Computed values

Within HSE06 hybrid DFT, In3GaAl4As8 [Cm] is found to have a calculated widest gap near the Fermi level of 1.474 eV and a calculated gap between filled and empty levels of 1.474 eV.